Within LDA (VWN), Mn₆Zn₂CN [Fm-3m] is found to have a density of states within about 0.4 eV of the Fermi energy of 1.075 states/eV per atom, a degree of spin polarisation around E_F of -24.26 % and a largest on-site spin moment of 2.248 μB.